Calculated properties

HSE06+BSE run on Mg2InAsN4 (Pmn2_1) finished: real part of the complex refractive index at 589 nm with excitonic effects = 2.407
G0W0+BSE run on SnSi5N8 (F-43m) finished: real part of the complex refractive index at 589 nm with excitonic effects = 2.335